[r2SCAN+rVV10] H-passivated Ge0.875Sn0.125(001)-(2×1) strained to the Ge lattice constant (−1.9%), reaction H* + H* → H2(g) (recombinative desorption) at neighbouring atoms of two dimers in one row (Ge-H and Ge-H), periodic surface cell, 2.56 nm² (remark: not checked against measurements; one random arrangement of the alloy): reaction energy (to the separated products) = 1.50 eV, reaction energy (to the adsorbed products, before desorption) = 1.42 eV, desorption energy of the gaseous product = 0.07 eV
[optB88-vdW//r2SCAN+rVV10] clean Mo(110), reaction Hf(NMe2)4 → C8H23HfN4* + H* (by C-H scission; Hf(NMe2)4 = tetrakis(dimethylamido)hafnium) at a full inhibitor layer of 3-hexyne (bound by hexyne → C6H9* + ½ H2; 3.3 per nm²), simulation cell cross-section 1.54 nm² (remark: not checked against measurements; a product has no bond to the surface, and might desorb): reaction energy (from the separated reactants to the adsorbed products) = 0.02 eV
[ωB97M-V//r2SCAN+rVV10] amorphous Ta2O5 with 4.7 OH per nm², carrying the product of O-H* + Ru(dmbd)(CO)3 → O-Ru(CO)3(dmbd·H)*, reaction Ru(CO)3(dmbd·H)* + H2 → RuH(CO)3* + dmbd·H2, simulation cell cross-section 1.27 nm² (remark: not checked against measurements; one patch of a glass that a learned potential made; the precursor's own reaction is doubtful; the slab has a lower form): reaction energy (from the separated reactants to the adsorbed products) = -0.27 eV, reaction energy (from the separated reactants to the separated products) = 0.75 eV, reaction energy (from the separated reactants to the separated products, with the surface annealed) = 0.47 eV, desorption energy of the gaseous product = 1.02 eV
[optB88-vdW//rev-vdW-DF2] *CH3CH(CH3)C(CH3)CH3 → *CH3C(CH3)C(CH3)CH3 + *H over Ru(10-11) (remark: not checked against measurements): reaction energy (each species adsorbed separately) = -0.60 eV
[optB88-vdW//rev-vdW-DF2] the reaction SiC* → C* + Si* on Al/Ni-terminated NiAl(110) (remark: not checked against measurements): reaction energy (each species adsorbed separately) = -0.03 eV
[r2SCAN+rVV10//rev-vdW-DF2] the reaction Mo((CH3)3CN)2(N(CH3)2)2* → Mo((CH3)3CN)(N(CH3)2)2* + (CH3)3CN* on Si-terminated Mo3Si(110) (remark: this method puts whole depositions too far uphill): reaction energy (each species adsorbed separately) = -0.77 eV
[ωB97M-V//r2SCAN+rVV10] 2×1-reconstructed Si(100) with both atoms of each dimer terminated by one H apiece, reaction HfCpCl3 → Hf(C5H5)Cl2* + Cl* (opening one of the surface's Si-Si bonds; HfCpCl3 = trichloro(cyclopentadienyl)hafnium), simulation cell cross-section 1.18 nm² (remark: not checked against measurements): reaction energy (from the separated reactants to the adsorbed products) = 0.32 eV
[rev-vdW-DF2] surface reaction AlH(CH3)I* → Al(CH3)I* + H* on the Al-terminated γ-TiAl(110) surface (remark: this method puts whole depositions too far uphill): reaction energy (each species adsorbed separately) = -0.50 eV